Simulation summary

compound, case, method, remark, net Cu atom uptake per ALD cycle at 400 °C [atoms/nm²]
[CuI]3 + H2O thermal ALD of Cu on an Cu(111) substrate, "doses: 10 Pa for 2 s then 100 Pa for 10 s, with 5 s purges", a mean-field microkinetic model on r2SCAN+rVV10//rev-vdW-DF2 (worse than guessing on published processes), "this model missed its lab check; growth may be false or begin too cold, as the functionals may put it too far downhill; unlimited, CVD-like growth from an endless supply of gas", 0.30